Simulation summary

| formula | system | method | remark | result |
|---|---|---|---|---|
| hydroxylated (-111) face of monoclinic-phase HfO2 bearing 2.3 terminal and 2.3 bridging OH groups per square nanometer | surface Hf atom (bonded to 6 O, and to N of the adsorbate; 1.8 Å below the adsorbate-free surface's top heavy atom; one of 2 alike) beside the adsorbed product of the step O-H* + Sb(NMe2)3 → O-Sb(NMe2)2* + HNMe2, θ = 0.76 nm⁻² | r²SCAN+rVV10 | the product may have lower forms | shortest Hf-O bond distance 2.07 Å; largest bonded Hf–O distance 2.27 Å; substrate–adsorbate bond distance d(Hf–N) 2.44 Å |
| (0001)-oriented α-Al2O3 with its surface hydroxylated to 15.3 bridging OH per nm² | Hf atom (in a molecule with no bond to the surface; bonded to 4 O) of intact adsorbed Hf(OtBu)4, θ = 0.73 nm⁻² | r²SCAN+rVV10 | - | shortest Hf-O bond distance 1.91 Å; largest bonded Hf–O distance 1.94 Å; height relative to the topmost heavy atom of the surface before adsorption 4.8 Å |